Calculated properties

[r2SCAN] Er2O2CN2 (space group P-3m1, trigonal): high-frequency relative permittivity = 3.80, ε_ion = 6.94, refr. index = 1.95, linear birefringence = 0.292, optical reflectivity at photon energies below Eg = 0.104, electronic polarizability = 10.8 Å³ per formula unit
[HSE06] Nb3TaLi4O12 (space group R3, rhombohedral): high-frequency relative permittivity = 4.54, refr. index = 2.13, linear birefringence = 0.043, optical reflectivity at photon energies below Eg = 0.130, electronic polarizability = 27.3 Å³ per formula unit
[HSE06] Ag3PSe4 (space group I-42m, tetragonal): high-frequency relative permittivity = 7.44, refr. index = 2.73, linear birefringence = 0.007, optical reflectivity at photon energies below Eg = 0.215, electronic polarizability = 32.1 Å³ per formula unit
[HSE06] ZnCdMg2Se4 (space group I-42m, tetragonal): high-frequency relative permittivity = 5.08, refr. index = 2.25, linear birefringence = 0.029, optical reflectivity at photon energies below Eg = 0.148, electronic polarizability = 28.2 Å³ per formula unit
[r2SCAN and r2SCAN+rVV10] BAsO3 (space group P21/c, monoclinic): high-frequency relative permittivity = 3.17, ε_ion = 2.70, refr. index = 1.78, linear birefringence = 0.092, optical reflectivity at photon energies below Eg = 0.079, electronic polarizability = 6.26 Å³ per formula unit
[HSE06] Mn2CoO6 (space group C2/m, monoclinic): high-frequency relative permittivity = 7.01, refr. index = 2.65, linear birefringence = 1.253, optical reflectivity at photon energies below Eg = 0.204, electronic polarizability = 14.7 Å³ per formula unit
[HSE06] CaFeOSe (space group Cmc21): high-frequency relative permittivity = 4.90, refr. index = 2.21, linear birefringence = 0.136, optical reflectivity at photon energies below Eg = 0.143, electronic polarizability = 10.1 Å³ per formula unit
[HSE06] BiGa3B4O12 (space group R32, rhombohedral): high-frequency relative permittivity = 3.58, refr. index = 1.89, linear birefringence = 0.094, optical reflectivity at photon energies below Eg = 0.095, electronic polarizability = 21.6 Å³ per formula unit
[r2SCAN] CoCuGeS4 (space group Imma, orthorhombic): high-frequency relative permittivity = 13.1, ε_ion = 3.00, refr. index = 3.62, linear birefringence = 0.019, optical reflectivity at photon energies below Eg = 0.322, electronic polarizability = 21.9 Å³ per formula unit
[HSE06] Co(HSeO3)2·2H2O (space group P21/c, monoclinic): high-frequency relative permittivity = 2.90, refr. index = 1.70, linear birefringence = 0.105, optical reflectivity at photon energies below Eg = 0.068, electronic polarizability = 15.9 Å³ per formula unit
[r2SCAN] CsP4N7 (space group Pnma): high-frequency relative permittivity = 4.10, ε_ion = 4.20, refr. index = 2.02, linear birefringence = 0.028, optical reflectivity at photon energies below Eg = 0.115, electronic polarizability = 17.9 Å³ per formula unit
[r2SCAN] NbTmSr2O6 (space group Imm2, orthorhombic) (remark: has imaginary modes): high-frequency relative permittivity = 4.18, refr. index = 2.04, linear birefringence = 0.007, optical reflectivity at photon energies below Eg = 0.118, electronic polarizability = 17.5 Å³ per formula unit, highest polar longitudinal optical phonon frequency = 858 cm⁻¹
[HSE06] Pb3AlF9·H2O (space group P-1, triclinic): high-frequency relative permittivity = 2.80, refr. index = 1.67, linear birefringence = 0.019, optical reflectivity at photon energies below Eg = 0.064, electronic polarizability = 18.5 Å³ per formula unit [experiment: refractive index = 1.69 (aravaipaite, single crystal, at 589 nm, middle principal value)]
[HSE06] AgLaOS (space group P4/nmm, tetragonal): high-frequency relative permittivity = 5.85, refr. index = 2.42, linear birefringence = 0.079, optical reflectivity at photon energies below Eg = 0.172, electronic polarizability = 11.1 Å³ per formula unit
[HSE06] Co3Cs2S4 (space group Ibam, orthorhombic): high-frequency relative permittivity = 4.85, refr. index = 2.20, linear birefringence = 0.283, optical reflectivity at photon energies below Eg = 0.141, electronic polarizability = 29.7 Å³ per formula unit
[r2SCAN] GaPO2S2 (space group C2, monoclinic): high-frequency relative permittivity = 3.66, ε_ion = 2.79, refr. index = 1.91, linear birefringence = 0.137, optical reflectivity at photon energies below Eg = 0.098, electronic polarizability = 12.7 Å³ per formula unit
[r2SCAN and r2SCAN+rVV10] Sb2OSe2 (space group C2/m): high-frequency relative permittivity = 10.0, ε_ion = 51.2, refr. index = 3.17, linear birefringence = 0.674, optical reflectivity at photon energies below Eg = 0.270, electronic polarizability = 21.4 Å³ per formula unit
[HSE06] Ag2Co3F8 (space group C2/m): high-frequency relative permittivity = 2.47, refr. index = 1.57, linear birefringence = 0.034, optical reflectivity at photon energies below Eg = 0.049, electronic polarizability = 14.3 Å³ per formula unit
[HSE06] SrCa3C4O12 (space group R32, rhombohedral): high-frequency relative permittivity = 2.50, refr. index = 1.58, linear birefringence = 0.158, optical reflectivity at photon energies below Eg = 0.051, electronic polarizability = 20.7 Å³ per formula unit
[r2SCAN] half-Heusler BiNiLu (space group F-43m, cubic): high-frequency relative permittivity = 21.4, ε_ion = 2.86, refr. index = 4.62, linear birefringence = 0.000, optical reflectivity at photon energies below Eg = 0.415, electronic polarizability = 13.3 Å³ per formula unit
[HSE06] TaSr3NaO6 (space group R-3c, rhombohedral): high-frequency relative permittivity = 3.46, refr. index = 1.86, linear birefringence = 0.039, optical reflectivity at photon energies below Eg = 0.090, electronic polarizability = 17.2 Å³ per formula unit
[HSE06] LiErSe2 (space group R-3m): high-frequency relative permittivity = 5.93, refr. index = 2.43, linear birefringence = 0.201, optical reflectivity at photon energies below Eg = 0.174, electronic polarizability = 13.4 Å³ per formula unit
[HSE06] GeSe (space group R3m, rhombohedral): high-frequency relative permittivity = 18.2, refr. index = 4.27, linear birefringence = 0.243, optical reflectivity at photon energies below Eg = 0.385, electronic polarizability = 9.69 Å³ per formula unit [experiment: GeSe (Pnma): refractive index = 4.25 (at 589 nm)]
[r2SCAN+U and PBEsol+U] Cr3P2O8 (space group P21/c, monoclinic): high-frequency relative permittivity = 3.53, ε_ion = 3.97, refr. index = 1.88, linear birefringence = 0.049, optical reflectivity at photon energies below Eg = 0.093, electronic polarizability = 16.7 Å³ per formula unit